Task: estimate the r²SCAN result for substitutional N on the O site adjacent to substitutional Al on the Hf site in ferroelectric orthorhombic HfO<sub>2</sub> (ground-state configuration in each charge state) (remark: the supercell may bias an open shell's anisotropy; not checked against measurements).
Answer: lowest principal value of the elastic dipole (positive if it expands the crystal) (charge -1, Fermi level at the valence band top) -4.8 eV, middle principal value of the elastic dipole (positive if it expands the crystal) (charge -1, Fermi level at the valence band top) -2.9 eV and highest principal value of the elastic dipole (positive if it expands the crystal) (charge -1, Fermi level at the valence band top) 4.3 eV

Task: estimate the ωB97M-V//ωB97X-D3(BJ) result for the gas-phase dissociation TiCp2Me2⁺ → TiCp2Me + CH3⁺ (remark: not checked against measurements).
Answer: dissociation energy at 0 K 3.77 eV

Task: estimate the PBE0-D3(BJ)//ωB97X-D3(BJ) result for the gas-phase dissociative ionization e⁻ + PCl2(OEt) → PCl2⁺ + OEt + 2 e⁻ (remark: not checked against measurements; a structure keeps a stray imaginary mode).
Answer: thermochemical threshold energy at 0 K 12.21 eV

Q: What does RPBE//rev-vdW-DF2 give for *CHCHCHCC + *O → *CCHCHCC + *OH on Ru(10-11) (remark: not checked against measurements)?
A: The reaction energy (each species adsorbed separately) is 0.24 eV.